[HISS] Mg5Sc4 (space group I4/mmm) (remark: doubtful: the average over energy may be far from the value at the Fermi level itself, and can even change the other way): DOS within ~0.4 eV of EF = 0.666 states/eV per atom
[HISS] Y4Ir3Au (space group P4/mmm), Ta substituting for Y (13-fold site), 6.25% Ta: DOS within ~0.4 eV of EF = 0.367 states/eV per atom
[HSE06] francium silver fluoride FrAgF5 (space group C2/m), neutral copper interstitial (Cu(i)), simulation box of 28 atoms: DOS within ~0.4 eV of EF = 0.127 states/eV per atom
[optB88-vdW] lanthanum rhodium zinc germanide La2Rh3ZnGe4 (space group P-4m2), neutral zinc antisite on the rhodium site (ZnRh) (4-fold site), simulation box of 30 atoms: DOS within ~0.4 eV of EF = 0.532 states/eV per atom
[r2SCAN] NaCl-type CdSe (remark: doubtful: the average over energy may be far from the value at the Fermi level itself, and can even change the other way): DOS within ~0.4 eV of EF = 0.269 states/eV per atom
[HSE06] In8N3As5 (space group I-4m2), antimony substitutional on arsenic (SbAs) (site 2 of 2), sublattice concentration 1/10: DOS within ~0.4 eV of EF = 0.154 states/eV per atom
[PBEsol] hafnium tantalum niobium carbide Hf3Ta3NbC7 (space group I4mm): DOS within ~0.4 eV of EF = 0.272 states/eV per atom
[r2SCAN+SOC] Sr2In3 intermetallic (space group Fdd2): DOS within ~0.4 eV of EF = 0.497 states/eV per atom